DFT results

compound & system & theory & remark & energy separation from the monolayer MoS₂ VBM up to the (+4/+3) transition level [eV] & ε(+4/+3) below the CBM of monolayer MoS₂ [eV] & defect level (+4/+3) above EV of a-HfO₂ [eV] & trap level (+4/+3) below EC of a-HfO₂ [eV] \\
\hline
S on O's site near the interface of amorphous HfO2 on monolayer MoS2 & 0.9 Å into the amorphous HfO2 from interface 2, at a site bonded to 3 Hf & HSE06+D3(BJ) & one site in one model; a metastable level; includes a wider rearrangement of the stack; not converged with the cell's size; this method missed its lab check & 1.48 & 0.64 & 2.39 & 3.17 \\